At the rev-vdW-DF2 level, an ordered monolayer of the thiol C10H5F17S (R-SH → RS* + ½ H2, R = 1H,1H,2H,2H-perfluorodecyl) on Al(111) (clean surface) (remark: not checked against measurements; a thicker slab binds a little more weakly; a small difference, which magnifies errors) shows a ΔE_rxn per additional molecule for a coverage change from 2.42 to 2.90 nm⁻² (exothermic if negative) of -1.3 eV and a ΔE_rxn per additional molecule for a coverage change from 2.90 to 3.63 nm⁻² (exothermic if negative) of -2.0 eV. At the rev-vdW-DF2 level, an ordered monolayer of the thiol C18H38S (R-SH → RS* + ½ H2, R = octadecyl) on Ta(110) (clean surface) (remark: not checked against measurements; a small difference, which magnifies errors) shows a ΔE_rxn per additional molecule for a coverage change from 3.72 to 4.35 nm⁻² (exothermic if negative) of -3.7 eV and a ΔE_rxn per additional molecule for a coverage change from 4.35 to 5.21 nm⁻² (exothermic if negative) of -3.2 eV. At the rev-vdW-DF2 level, an ordered monolayer of the thiol C8H18S (R-SH → RS* + ½ H2, R = octyl) on bare ZrN(100) (remark: not checked against measurements; a small difference, which magnifies errors) shows a ΔE_rxn per additional molecule for a coverage change from 3.18 to 3.82 nm⁻² (exothermic if negative) of -2.7 eV and a ΔE_rxn per additional molecule for a coverage change from 3.82 to 4.77 nm⁻² (exothermic if negative) of -2.3 eV. According to BEEF-vdW on rev-vdW-DF2 geometries, an ordered monolayer of the phosphonic acid C8H19O3P (R-PO(OH)2 → RPO3H* + ½ H2, R = octyl) on bare CoSi2(111), ending in a Si-Co-Si trilayer (remark: not checked against measurements; a small difference, which magnifies errors; at one density or more, a packing that reacted further is lower, so the layer may not last; at one density or more, a proton has passed between the heads, so the equation gives their average form; at one density or more, includes a rearrangement of the surface) has a ΔE_rxn per additional molecule for a coverage change from 3.28 to 4.10 nm⁻² (exothermic if negative) of -2.1 eV. According to optB88-vdW on rev-vdW-DF2 geometries, an ordered monolayer of the phosphonic acid C6H6F9O3P (R-PO(OH)2 → RPO3H* + H*, R = 1H,1H,2H,2H-perfluorohexyl, H* on a surface anion) on clean rutile TiO₂(110) slab (remark: not checked against measurements; sensitive to the slab's thickness; a small difference, which magnifies errors) has a ΔE_rxn per additional molecule for a coverage change from 2.09 to 2.61 nm⁻² (exothermic if negative) of -3.1 eV. According to optB88-vdW on rev-vdW-DF2 geometries, an ordered monolayer of the carboxylic acid C7H5F9O2 (R-COOH → RCOO* + H*, R = 1H,1H,2H,2H-perfluorohexyl, H* on a surface anion) on bare GaN(10-10) surface (remark: not checked against measurements; a small difference, which magnifies errors) has a ΔE_rxn per additional molecule for a coverage change from 2.03 to 2.43 nm⁻² (exothermic if negative) of -3.6 eV and a ΔE_rxn per additional molecule for a coverage change from 2.43 to 3.04 nm⁻² (exothermic if negative) of -4.7 eV. At the BEEF-vdW on rev-vdW-DF2 geometries level, an ordered monolayer of the aminosilane C11H19NSi (O-H* + R-SiMe2(NMe2) → O-SiMe2R* + HNMe2, R = benzyl) on 4H-SiC (0001) bearing a single OH on each uppermost Si atom (remark: not checked against measurements; on the hexagonally stacked one of this polytype's two terraces; a small difference, which magnifies errors) shows a ΔE_rxn per additional molecule for a coverage change from 2.04 to 2.44 nm⁻² (exothermic if negative) of 1.5 eV and a ΔE_rxn per additional molecule for a coverage change from 2.44 to 3.05 nm⁻² (exothermic if negative) of -0.6 eV. At the optB88-vdW on rev-vdW-DF2 geometries level, an ordered monolayer of the phosphonic acid C11H26NO3P (R-PO(OH)2 → RPO3H* + ½ H2, R = 11-aminoundecyl) on Mo(110) (clean surface) (remark: not checked against measurements; a small difference, which magnifies errors) shows a ΔE_rxn per additional molecule for a coverage change from 3.58 to 4.09 nm⁻² (exothermic if negative) of -4.6 eV and a ΔE_rxn per additional molecule for a coverage change from 4.09 to 4.77 nm⁻² (exothermic if negative) of -5.0 eV.